We ran r2SCAN with HSE06's shift on amorphous Al34.9La8.7O38.3N18 (remark: a learned potential made the glass) and found that its n(633 nm) is 1.918.